First-principles data

Compound	Functional	Crystallographic density D_x [g/cc]	Formation energy ΔE_cp relative to the most competing phases [meV/atom]	Cohesive energy per atom [eV/atom]	experiment
cubic SnTe	r2SCAN+rVV10	6.46	-39	3.27	density = 6.452 g/cm³ (300 K), cohesive energy = 568 kJ/mol, or 2.94 eV per atom (heats of formation)